formula & case & theory & remark & result \\
\hline
reaction Ta((CH3)3CN)(N(CH3)2)3* → Ta((CH3)3CN)(CH3NCH2)(N(CH3)2)2* + H* on Si-terminated TaSi2(10-12) & - & r2SCAN+rVV10//rev-vdW-DF2 & the same calculation in rev-vdW-DF2 missed its lab check & activation barrier from the adsorbed reactant 1.41 eV; energy of the transition state relative to the gas-phase reactant -1.17 eV \\
Al/Al(111), single adatom at a B-type step with alternating Al and Si edge atoms & - & transition-state theory on RPBE with r2SCAN+rVV10's prefactor & the same calculation in r2SCAN+rVV10 missed its lab check on barriers; a lower route may have been missed; the added element's arrangement is assumed; the prefactor is assumed, and may be tenfold off; only a scale, as the barrier is under 3 kT & rate per path of descending the step by exchange (25 °C) 2.5e+11 s⁻¹; rate per path of descending the step by exchange (100 °C) 4.3e+11 s⁻¹; rate per path of descending the step by exchange (250 °C) 8.3e+11 s⁻¹; rate per path of descending the step by exchange (400 °C) 1.2e+12 s⁻¹ \\
fluorinated monoclinic ZrO2(-111), with 18.0 F per nm² & etch step *ZrF5 + HF(g) → *ZrF5-F + H (on 1 O) (HF splitting its H-F bond), 1.33 nm² cell & rev-vdW-DF2//r2SCAN+rVV10 & not checked against measurements; the surface is metastable, as it has a lower form & adsorption energy before reaction (negative if bound) -0.62 eV \\
the reaction SiF* → F* + Si* on Ni/Si-terminated NiSi(010) (axes b < a < c) & - & harmonic transition-state theory on r2SCAN+rVV10//rev-vdW-DF2 & the same calculation in rev-vdW-DF2 missed its lab check on barriers & log10 of the forward rate constant in s⁻¹ (200 °C) 3.7; log10 of the forward rate constant in s⁻¹ (300 °C) 5.3; log10 of the forward rate constant in s⁻¹ (400 °C) 6.3; log10 of the backward rate constant in s⁻¹ (300 °C, per site at unit coverages) 4.5 \\